First-principles data

double perovskite Sr2InTaO6; Boltzmann equation in r2SCAN; directionally averaged lattice thermal conductivity κL at room temperature from the r2SCAN phonon BTE 4.05 W m⁻¹ K⁻¹; ratio of maximum to minimum directional lattice thermal conductivity at room temperature from the Boltzmann transport equation with the r2SCAN functional 1.07; smallest eigenvalue of the κL tensor at room temperature (r2SCAN-BTE) 3.94 W m⁻¹ K⁻¹
NaZn3ScS5 (P-3m1, trigonal), temperature: 300; Boltzmann equation in r2SCAN; directionally averaged lattice thermal conductivity κL at room temperature from the r2SCAN phonon BTE 6.25 W m⁻¹ K⁻¹
La2ZnPtO6 (P21/c, monoclinic); Boltzmann equation in r2SCAN; directionally averaged lattice thermal conductivity κL at room temperature from the r2SCAN phonon BTE 4.06 W m⁻¹ K⁻¹
ErOBr (P4/nmm), temperature: 300; Boltzmann equation in r2SCAN+rVV10; directionally averaged lattice thermal conductivity κL at room temperature from the r2SCAN phonon BTE 6.72 W m⁻¹ K⁻¹; smallest eigenvalue of the κL tensor at room temperature (r2SCAN-BTE) 0.89 W m⁻¹ K⁻¹; κL,max/κL,min (r2SCAN+vdW, 300 K) 10.8; r2SCAN+vdW average phonon linewidth-to-frequency ratio at room temperature 1.4 %; wave-like tunneling fraction of the lattice thermal conductivity at room temperature from the Boltzmann transport equation with r2SCAN 1 %
BaB2S4 (P4/nbm, tetragonal), temperature: 300; Boltzmann equation in r2SCAN; directionally averaged lattice thermal conductivity κL at room temperature from the r2SCAN phonon BTE 8.23 W m⁻¹ K⁻¹
La4AsO4I (P4/mmm, tetragonal), temperature: 300; Boltzmann equation in r2SCAN+rVV10; directionally averaged lattice thermal conductivity κL at room temperature from the r2SCAN phonon BTE 4.39 W m⁻¹ K⁻¹
MgNb2O4 (Imm2, orthorhombic), temperature: 300; Boltzmann equation in r2SCAN; directionally averaged lattice thermal conductivity κL at room temperature from the r2SCAN phonon BTE 25.97 W m⁻¹ K⁻¹
half-Heusler NbRuSb; Boltzmann equation in r2SCAN; directionally averaged lattice thermal conductivity κL at room temperature from the r2SCAN phonon BTE 23.43 W m⁻¹ K⁻¹; r2SCAN lattice thermal conductivity at room temperature for a grain size of 50 nm 10.2 W m⁻¹ K⁻¹